Simulation summary

## w-AlN, Se(N) defect, charge 0, spin 1/2, about Cs symmetry, nucleus: Se with 4 Al at 2.28 to 2.36 Å, part of the defect, 2.36 Å from the atom with the most spin
PBEsol on HSE06 geometries results
remark: the isotropic part lacks core polarization; in a test radical the isotropic part was over 25% off the all-electron value
Fermi contact hyperfine parameter a of ⁷⁷Se: -3.26 MHz
axial part b of the ⁷⁷Se hyperfine interaction (A∥ = a_iso + 2b): 0.40 MHz

## zinc-blende InP, nearest-neighbor V(P)–H(i) pair, charge state +1, total spin 1/2, point group approx. Cs
r2SCAN on HSE06 geometries results
remark: this charge is never the stable one
spin population summed over all H atoms: 0.09 electrons
spin population summed over all In atoms: 0.56 electrons
spin population summed over all P atoms: 0.35 electrons

## amorphous In-Ga-Zn oxide (In:Ga:Zn = 1:1:4), metal atom (of those within 4 Å) whose 1s level changes most at interstitial H (charge +1)
LAK ΔSCF on r2SCAN geometries results
remark: not checked against measurements; a learned potential made the glass; without the cell's charged background, about 0.2 eV higher per unit of positive charge; some sites include a lasting rearrangement of the glass
Ga 2p core-level shift (CLS) averaged over 4 Ga sites and referenced to the mean Ga binding energy in the defect-free film: 0.37 eV
Ga 2p XPS binding-energy shift from the element's average in the defect-free film (lowest of 4 sites occupied by Ga): 0.10 eV
Ga 2p core-level shift (CLS) from the mean Ga 2p BE of the defect-free film, maximum across the 4 sites that are Ga: 0.61 eV
Zn 2p core-level shift (CLS) averaged over 14 Zn sites and referenced to the mean Zn binding energy in the defect-free film: 0.18 eV
Zn 2p XPS binding-energy shift from the element's average in the defect-free film (lowest of 14 sites occupied by Zn): -0.57 eV
Zn 2p core-level shift (CLS) from the mean Zn 2p BE of the defect-free film, maximum across the 14 sites that are Zn: 0.83 eV

## amorphous SiO2/amorphous InGaZnO4 heterostructure, C on O's site with added H (charge +5; 5.2 Å into the amorphous InGaZnO4 from the interface; nearest its centre are C at 1.3 Å, H at 1.3 Å and O at 1.5 Å) in a stack
PBEsol on HSE06 geometries results
remark: atoms' shifts narrowly missed their lab check; one small model of the interface; includes a wider rearrangement of the stack; an unsure alignment; atoms move off their sites
defect-induced initial-state In 3d CLS of a single atom at 2.8 Å from the centre of the defect: 0.77 eV
defect-induced initial-state Zn 2p CLS of a single atom at 2.9 Å from the centre of the defect: 0.54 eV
defect-induced initial-state O 1s CLS of a single atom at 3.1 Å from the centre of the defect: 0.64 eV
defect-induced initial-state Ga 2p CLS of a single atom at 3.3 Å from the centre of the defect: 0.28 eV
defect-induced initial-state Ga 2p CLS of a single atom at 3.6 Å from the centre of the defect: -0.17 eV
defect-induced initial-state O 1s CLS of a single atom at 3.8 Å from the centre of the defect: 0.44 eV

## the reaction HCOOH* → COOH* + H* on Rh(111) precovered with 3.0 PF3 per nm², 1.01 nm² cell
harmonic transition-state theory on optB88-vdW//rev-vdW-DF2 results
remark: the same calculation in rev-vdW-DF2 missed its lab check on clean surfaces' barriers
log₁₀ of the forward rate constant kf (s⁻¹) at 200 °C: 8.1
log₁₀ of the forward rate constant kf (s⁻¹) at 300 °C: 8.9
log₁₀ of the forward rate constant kf (s⁻¹) at 400 °C: 9.4
log10 of the backward rate constant in site⁻¹ s⁻¹ at 300 °C and unit coverages: 4.3

## La adatom on the Si-terminated (101) surface of ThSi2-type LaSi2, top atoms rearranged into the most stable geometry found in the bulk-terminated surface cell
r2SCAN meta-GGA results
remark: not checked against measurements; its lowest form is La on Si's site plus Si adatom; a lower path may exist; uses lower magnetic states in which it wasn't relaxed; this form of the face wouldn't be stable in equilibrium
harmonic TST attempt frequency for the hop across [010]: 40 THz
magnitude of the imaginary phonon frequency at the diffusion saddle point, across [010]: 1.3 THz

## a-InGaO (In:Ga = 2:1), O atom (bonded to 4 In; 3.57 Å from the defect) at an O vacancy holding one H (charge +1; as H on metal; the missing O was bonded to 2 In and 2 Ga; nearest metals Ga at 1.8 Å, In at 2.2 Å, Ga at 2.3 Å, In at 2.4 Å and Ga at 3.4 Å)
r2SCAN meta-GGA results
remark: not checked against measurements; a learned potential made the glass; the structure isn't a minimum in HSE06; without the cell's charged background, about 0.2 eV higher per unit of positive charge; with the core hole its sign may differ
O 1s BE shift (initial state only) vs. mean O BE of the defect-free film: 0.45 eV
initial-state ΔBE(O 1s) vs. the same atom without the defect: 0.09 eV

## the gas-phase ligand exchange Mo((CH3)3CN)2Cl2 + SiH3N(CH3)2 → Mo((CH3)3CN)2(N(CH3)2)Cl + SiH3Cl
ωB97M-V//ωB97X-D3(BJ) results
remark: not checked against measurements
ΔH‡ (298 K, singlet path, vs. separated reactants): 10.3 kJ mol⁻¹

## oxygen vacancy (V_O) close to the interface between amorphous ZrO2 and amorphous Al2O3, 5.2 Å deep in a-Al2O3 from interface 1, bonded to 3 Al, for EF at the valence band edge of a-ZrO2 and O2 molecules as the reservoir
HISS results
remark: one site in one model; a nearby site is lower; a lower state of another sort isn't counted; a lower structure may be missing; not checked against measurements
formation energy of the defect with charge q = +2: 0.76 eV

## HfF4(100) slab, ligand transfer F* + GaCl3 → Cl* + GaFCl2, which hands Cl to a top Hf atom (originally bonded to 6 F), 1.52 nm² surface cell
r2SCAN+rVV10 results
remark: this method missed its lab check on barriers; a higher saddle may lie on the way
ΔE‡ relative to the adsorbed state: 0.45 eV
ETS relative to the separated reactants: -0.92 eV
reverse barrier from the adsorbed products: 0.08 eV
highest overall barrier between any state and a later state, with the desorption step counted: 1.96 eV

## H3PO4-induced splitting of Si(OSiH3)(OH)2-OSiH3 (SiO2 model cluster) at its Si–O bond under aqueous conditions, 6 additional explicit H₂O, etchant at 1 mol L⁻¹, alternative pathway (associative) rather than the lowest found
PBE0-D3(BJ)/SMD//B3LYP-D4 results
remark: this method missed its lab check
activation free energy at 25 °C (largest rise from the reactants or any earlier minimum): 69.1 kJ mol⁻¹

## short-circuited ZrN(111)/ZnO(0001)/ZrN(111) capacitor with a wurtzite film and Zr-terminated electrodes, 8 cation layers thick, rock-salt ZrN strained to match the film, single domain
RPBE on r2SCAN+rVV10 geometries results
remark: the same calculation in HSE06 missed its lab check; an interface reacted; sensitive to the k-mesh; a band edge is near the Fermi level in r2SCAN+rVV10, so carriers may spill into the film
electron barrier height for polarization directed away from the interface: -0.24 eV
EC − EF at the interface that the polarisation points towards: -0.28 eV
φBp at the interface where P points from the electrode into the film: 1.16 eV
p-type SBH (polarization into the interface): 1.19 eV